According to LAK on r²SCAN geometries, an In atom (neighbours O at 2.05, 2.07, 2.17, 2.24 and 2.26 Å; nearest metal Ga at 3.11 Å; 2.27 Å from the defect) at an O vacancy (charge +2; the missing O was bonded to 3 In; nearest metals In at 2.3 Å, In at 2.5 Å, In at 2.7 Å, In at 3.2 Å and Ga at 3.5 Å) in amorphous InGaZnO4 generated with a cooling rate of 270 K/ps (remark: such values missed their lab check, which had only other elements; a learned potential made the glass) has a C_Q (e²qQ/h) of ¹¹⁵In of 317 MHz and a quadrupolar asymmetry parameter ηQ of 0.27.